| crystal | case | method | remark | harmonic wavenumber [cm-1] |
|---|---|---|---|---|
| amorphous SiO2 with 4.1 OH/nm² | band of the Si-O stretch of OH bonded to Hf and Si (mixed with the motion of the slab's own bonds; one mode per cell) at the reacting site before the step O-H* + (O)2HfCl2* → (O)3HfCl* + HCl (earlier: HfCl4 binds at O-H and loses Cl as HCl, then the grafted group loses Cl as HCl to another O-H), 1.5 nm² cell | r2SCAN+rVV10 | such values missed their lab check in r2SCAN+rVV10; one small patch, and a learned potential made the glass | 811 |
| otherwise unpassivated Si(001)-2×1 surface | band of the Si-Si stretch of Si bonded to two Si (mixed with the motion of the slab's own bonds; one mode per cell) at the reacting site after the step SiH2* → Si* + H2(g) (bridging the two atoms of one dimer (Si and Si)), 2.4 nm² cell | r2SCAN+rVV10 | the product may have lower forms | 491 |